DFT results

crystal & space group & method & remark & magnetic moment [μ_B/atom] \\
\hline
U₄FeSi₃ & Cm, no. 8 & r2SCAN & - & 0.1 \\
CsLiCdSe2 & I-4m2 & r2SCAN & - & 0.0 \\
CsTlPbBr6 & F-43m & r2SCAN & - & 0.0 \\
RbPbSbF₆ & Imm2, no. 44 & r2SCAN+rVV10 & - & 0.0 \\
CaNi2B & P6222 & PBE & - & 0.0 \\
GdZrNbB₆ & P6₃/mmc, no. 194 & r2SCAN & - & 0.8 \\
Cs₃MnO₃ & P1̄, no. 2 & r2SCAN & - & 0.0 \\
SrAl₂ThO₆ & R32, no. 155 & r2SCAN & - & 0.0 \\
ScUO₄ & I4₁/amd, no. 141 & PBEsol & - & 0.2 \\
ThNTe₂ & Cmcm, no. 63 & r2SCAN+rVV10 & - & 0.0 \\
TlMnFeS₃ & C222₁, no. 20 & r2SCAN & - & 0.0 \\
WNiP & P-62m & r2SCAN & - & 0.0 \\
ThFe2SiC & Cmcm & r2SCAN & - & 0.0 \\
Co3TaMo4N8 & P63/mmc & r2SCAN & - & 0.0 \\
NbBeSi & Pnma, no. 62 & r2SCAN & - & 0.0 \\
MnAlO₃ & P1̄, no. 2 & r2SCAN+U & - & 0.0 \\
K₂CoO₃ & P1̄, no. 2 & r2SCAN+U & - & 0.0 \\
Ho₃Pt₃PbGe₂ & P6̄2m, no. 189 & PBE & 4f moments left out & 0.0 \\
PbMg₂I₆ & P3̄m1, no. 164 & HSE06+D3 & - & 0.0 \\
RbNa2FeF6 & Fm-3m & r2SCAN+U & - & 0.0 \\
lithium pyroarsenate & C2/m, no. 12 & PBE & - & 0.0 \\
PdSeS & Pc, no. 7 & r2SCAN+rVV10 & - & 0.0 \\
Mg₂BeAs₂ & P3m1, no. 156 & r2SCAN+rVV10 & - & 0.0 \\
Na₂CrMoN₄ & I4̄, no. 82 & r2SCAN+rVV10 & - & 0.0 \\
strontium orthotellurate & R3̄, no. 148 & PBE & - & 0.0 \\
BaCd2P2 & I4/mmm & r2SCAN+rVV10 & - & 0.0 \\
CaCo2Ge2 & I4/mmm & PBE & - & 0.0 \\
La₂EuMg₃ & P3̄m1, no. 164 & r2SCAN & - & 0.0 \\
Sm₂TiN₃ & P3̄m1, no. 164 & PBE & 4f moments left out & 0.0 \\
Rb₂LiLaBr₆ & Fm3̄m, no. 225 & r2SCAN & - & 0.0 \\
B2 RhGa & - & r2SCAN & - & 0.0 \\
NaLi₂ScBi₂ & P3̄m1, no. 164 & r2SCAN & - & 0.0 \\